DFT results

Hf2Pd3Cu (space group P4mm) by r2SCAN meta-GGA -> formation energy -0.70 eV per atom
perovskite-type EuRh₃B by the free ion's multiplets -> theoretical free-ion effective moment per f ion at 300 K 3.1 μ_B
K2NiF4-type Ca2SiO4 (space group I4/mmm), interstitial As by the study of a defect (r2SCAN, against HSE06's band edges) -> energy of formation of the defect with the Fermi energy at the gap centre, in the growth limit that favours it 7.72 eV, formation energy of the interstitial with the Fermi level at midgap, referenced to the pure element 7.72 eV
Ti₆Ni₁₆Si₇ G-phase by DFT (PBEsol) -> formation energy -0.77 eV per atom
Ti3Co4Ga (space group R-3m) by DFT (PBEsol) -> formation energy -0.48 eV per atom
CeCu₂Si (space group Cmcm), (131) slab by RPBE -> DFT-RPBE adsorption energy E_ads of H -0.55 eV
Cu₃IO₄ (space group Fm3̄m) by r2SCAN meta-GGA -> formation energy -0.59 eV per atom
CaAuSb (space group F4̄3m) by r2SCAN meta-GGA -> theoretical density 7.69 g/cm3, energy relative to competing phases 6 meV per atom, cohesive energy of the solid 3.60 eV per atom, electronic DOS g(E_F) 0.01 per eV per atom